- clean InP(110) with adsorbed Si2Cl6, coverage 0.68 per nm², intact: r²SCAN+rVV10 (remark: at best metastable, as a reacted form is lower in r2SCAN+rVV10) shortest bond length between an Cl atom of the adsorbate and an In atom of the surface 2.77 Å, shortest bond length between an Si atom of the adsorbate and an P atom of the surface 2.26 Å, largest change in Si–Cl bond distance upon adsorption 0.250 Å, largest-magnitude change in Si-Si bond length on adsorption (signed) 0.106 Å